wurtzite gallium mononitride (P6_3mc), Ga-site Cu, charge 0, spin 1, about Cs symmetry, nucleus: Ga with 4 N at 1.94 to 1.96 Å, 3.18 Å from the atom with the most spin by r²SCAN on HSE06 geometries => ⁶⁹Ga nuclear quadrupole coupling eQV_zz/h 5.32 MHz, net spin within the atom's Voronoi cell 0.003 electrons
β-Ga2O3 (C2/m), Mn on Ga's site, charge 0, spin 2, on the Ga site with 6 O at a mean 2.00 Å, about C1 symmetry, nucleus: Ga with 4 O at 1.81 to 1.87 Å, 3.35 Å from the atom with the most spin by HSE06 => ⁶⁹Ga nuclear quadrupole coupling eQV_zz/h -17.1 MHz, ηQ 0.77, net spin within the atom's Voronoi cell 0.004 electrons, s-orbital spin population in the atom's PAW sphere 0.001 electrons, net p-electron spin within the atom's projector augmented-wave sphere 0.002 electrons, d-orbital spin population in the atom's PAW sphere 0.001 electrons
monoclinic InGaZnO4 (indium gallium zinc oxide) (P2/m), complex of Ga-site Si and Zn-site Li, Ga and Zn ordered in rows, charge +1, spin 1/2, about C1 symmetry, nucleus: Ga with 4 O at 1.84 to 1.87 Å, 2.66 Å from the atom with the most spin by PBEsol on HSE06 geometries => ⁶⁹Ga nuclear quadrupole coupling eQV_zz/h 8.24 MHz, net spin within the atom's Voronoi cell -0.002 electrons
quartz (silicon(IV) oxide) (P3_221), complex of Si-site Ga and O-site C, charge -1, spin 1, about C1 symmetry, nucleus: Ga with 3 O at 1.81 to 1.82 Å and 1 C at 1.89 Å, part of the defect, 1.89 Å from the atom with the most spin by DD-PBE0 on HSE06 geometries => ⁶⁹Ga nuclear quadrupole coupling eQV_zz/h -29.3 MHz, net spin within the atom's Voronoi cell 0.025 electrons